Computed values

crystal & space group & system & theory & remark & net spin moment [Bohr magnetons per atom] & expt. \\
\hline
Ti₂TaFe & #139 & - & r2SCAN & - & 0.12 & - \\
Fe₂Ni₇ & #162 & (0001) surface plane, film thickness 6.0 Å & optB88-vdW & - & 1.13 & - \\
HfZrRuCo & #216 & (110) surface plane, film thickness 6.7 Å & r2SCAN & - & 0.19 & - \\
ScInMnSe₃ & #63 & (110) surface plane, film thickness 7.4 Å & PBEsol & not the ground state & 0.80 & - \\
MnCu₃Al₄ & #123 & (110) surface plane, film thickness 8.2 Å & r2SCAN & - & 0.41 & - \\
FeCu₄Se₂S₂ & #42 & - & r2SCAN & - & 0.44 & - \\
La₄Co₃NiO₁₀ & #2 & - & PBEsol & - & 0.30 & - \\
ZrTiSn & #139 & - & HSE06 & doubtful & 0.39 & - \\
FeIr2Pt & - & (100) film, about 8 Å thick, with Ru for the outermost Fe & PBEsol & - & 0.33 & - \\
CrRh₂Co & #139 & (100) surface plane, film thickness 7.4 Å & HSE12s & - & 1.64 & - \\
MnCo₄ & #87 & - & HSE06 & - & 2.27 & - \\
γ′-trinickel aluminide & #221 & (311) surface plane, film thickness 6.4 Å & PBEsol & - & 0.16 & - \\
FeCu₃Sb₄Te₄ & #6 & - & SOGGA & not the ground state & 0.20 & - \\
Co4Ni & Immm & (010) surface, 7.0 Å film & TM & - & 1.54 & - \\
CoPd₅ & #65 & (100) surface plane, film thickness 3.8 Å & HSE03 & - & 0.59 & - \\
UPt₃ & #194 & (0001) surface plane, film thickness 5.0 Å & LDA & - & 0.37 & - \\
VAlFe₂ & #22 & - & MS-B86bl & doubtful & 0.49 & - \\
Mg₂CoBr₆ & #162 & - & BEEF-vdW & - & 0.33 & - \\
VZnGa₂ & - & (100)-oriented slab, thickness: approx. 9 Å & HSE06 & - & 0.45 & - \\
FeCoZn & #107 & (110) surface plane, film thickness 10.1 Å & TM & - & 1.39 & - \\
Pt2NiAg & - & (11-20) film, about 8 Å thick & HSE06 & - & 0.47 & - \\
Co2FeSi & Fm-3m & - & PBEsol & - & 1.29 & saturation moment per atom 1.5 μB (L2_1, 5 K, bulk, prepared at 1000 C) \\
CuNiO2 & C2/m & (100) surface, 9.7 Å film & TASK & - & 0.68 & - \\
BaVNiAs₂ & #119 & - & PBEsol & - & 0.20 & - \\